Computed values

RbSrCaO<sub>6</sub>I (R3, no. 146) | PBEsol | transverse sound velocity v<sub>t</sub> of the polycrystalline aggregate: 2.602 km/s | Debye temperature from elastic constants: 342.2 K
Ca3Hf2ZrSb6 (Cm) | PET-MAD-S 1.6 (machine-learned potential) | transverse sound velocity v<sub>t</sub> of the polycrystalline aggregate: 2.238 km/s | Debye temperature from elastic constants: 243.0 K
NaHSe (P2<sub>1</sub>/m, no. 11) | AM05 | transverse sound velocity v<sub>t</sub> of the polycrystalline aggregate: 1.619 km/s | Debye temperature from elastic constants: 199.7 K
Sc2PS (P4/mmm) | PET-OMAD-S (machine-learned potential) | transverse sound velocity v<sub>t</sub> of the polycrystalline aggregate: 4.210 km/s | Debye temperature from elastic constants: 535.1 K
K<sub>2</sub>TeS<sub>2</sub> (Cmc2<sub>1</sub>, no. 36) | HISS | transverse sound velocity v<sub>t</sub> of the polycrystalline aggregate: 1.743 km/s | Debye temperature from elastic constants: 186.5 K
MoRuRhSi (I4/mmm) | HSE06 | transverse sound velocity v<sub>t</sub> of the polycrystalline aggregate: 3.998 km/s | Debye temperature from elastic constants: 559.9 K
BaGaNbO<sub>5</sub> (C2/c, no. 15) | PBEsol | transverse sound velocity v<sub>t</sub> of the polycrystalline aggregate: 2.323 km/s | Debye temperature from elastic constants: 321.5 K
Be<sub>4</sub>SO<sub>3</sub> (P-43m, no. 215) | PBEsol | transverse sound velocity v<sub>t</sub> of the polycrystalline aggregate: 6.354 km/s | Debye temperature from elastic constants: 1024 K